Simulation summary

With GGA-PBEsol, we obtain for the band of the Si-O stretch of OH bonded to Si (mixed with the motion of the slab's own bonds; bend of OH bonded to Si; the higher in wavenumber of 2 such; 2 modes per cell) at the reacting site after the step O-H* + SiMe3(OEt) → O-SiMe2(OEt)* + CH4 on SiO2(101) (α-cristobalite, 4.9 single silanols/nm²) (1.6 nm² surface cell) (remark: not checked against measurements; the product may have lower forms; rough, from few k-points) an in-plane infrared intensity Ix + Iy per cell of 140 km/mol.